Computed values

We ran HSE on C on O's site next to a vacancy of O in monoclinic HfO2 [P21/c] and found that its metastable transition level above valence band (+5/+4) is 2.21 eV, its metastable transition level below conduction band (+5/+4) is 3.48 eV, its metastable transition level above valence band (+4/+3) is 2.54 eV, its metastable transition level below conduction band (+4/+3) is 3.15 eV, its metastable transition level above valence band (+3/+2) is 2.69 eV and its metastable transition level below conduction band (+3/+2) is 3.00 eV.